Simulation summary

| crystal | space group | system | theory | surface energy σ [J/m²] |
|---|---|---|---|---|
| NbP | I4$_1$md | (110)-oriented surface, 7.0 Å film | PET-OMAD-S+D3(BJ) (machine-learned potential) | 3.3 |
| O$_4$TaTi | Cmmm | (010)-oriented surface, 10.2 Å film | SevenNet-l3i5 (machine-learned potential) | 0.5 |
| HNi | Fm$\bar{3}$m | (001)-oriented surface, 5.6 Å film | DFT (PBEsol) | 1.6 |
| C$_2$PdRb$_2$ | P$\bar{3}$m1 | (11$\bar{2}$0)-oriented surface, 5.3 Å film | PET-OMat-S+D3(BJ) (machine-learned potential) | 0.3 |